Formula, Space group, System, Functional, Remark, Substitutional energy [eV]
RhNiCu6, P4/mmm, "Ag substituting for Cu (next to 8 Cu and 4 Rh), 1 in 24", DFT-LDA, doubtful: it includes the strain energy of another functional's geometry, 0.66